Calculated properties

| formula | space group | theory | remark | result |
|---|---|---|---|---|
| InCr$_2$F$_6$ | C2, No. 5 | r2SCAN+U | - | calculated minimum direct energy gap 1.64 eV |
| AgPH$_2$Se$_4$ | P1, No. 1 | HSE06 hybrid DFT | - | calculated minimum direct energy gap 2.65 eV; calculated E$_{gap}$ with SO coupling 2.45 eV |
| SrCa2SnS4 | P2/m | HSE06 hybrid DFT | - | calculated minimum direct energy gap 2.69 eV; calculated E$_{gap}$ with SO coupling 2.52 eV; calculated minimum vertical band gap in the presence of SOC 2.66 eV |
| SrZnCl$_4$ | I4$_1$/a, No. 88 | HSE06 hybrid DFT | - | calculated minimum direct energy gap 6.06 eV; calculated E$_{gap}$ with SO coupling 6.03 eV |
| RbRuAsO$_6$ | P312, No. 149 | HSE06 hybrid DFT | - | calculated minimum direct energy gap 1.76 eV; calculated E$_{gap}$ with SO coupling 1.68 eV |
| CuMnBr$_5$ | C2/c, No. 15 | HSE06 hybrid DFT | - | calculated minimum direct energy gap 0.41 eV |
| Ba$_2$AgBi | Fm-3m, No. 225 | HSE06 hybrid DFT | - | calculated minimum direct energy gap 0.76 eV; calculated E$_{gap}$ with SO coupling 0.23 eV; calculated minimum vertical band gap in the presence of SOC 0.70 eV |
| Tl$_9$SmTe$_6$ | I4/m, No. 87 | r2SCAN+rVV10 | 4f levels left out | calculated minimum direct energy gap 0.97 eV |
| CsPuVCl$_6$ | P312, No. 149 | HSE06 hybrid DFT | - | calculated minimum direct energy gap 3.69 eV |
| C$_2$H$_2$N$_{10}$Rb$_2$ | P2$_1$/c, No. 14 | HSE06 hybrid DFT | - | calculated minimum direct energy gap 5.67 eV; calculated E$_{gap}$ with SO coupling 5.63 eV |
| Mn$_2$(PO$_4$)Cl | Pna2$_1$, No. 33 | r2SCAN+U | - | calculated minimum direct energy gap 4.22 eV |
| BiTeO4 | Cc | HSE06 hybrid DFT | - | calculated minimum direct energy gap 3.93 eV; calculated E$_{gap}$ with SO coupling 3.62 eV; calculated minimum vertical band gap in the presence of SOC 3.77 eV |